According to r2SCANh, CsLiS in P2$_{1}$3 has an enthalpy of formation of -1.36 eV per atom.
According to r2SCAN+rVV10, RbP2N3S in Pma2 has an enthalpy of formation of -0.61 eV per atom.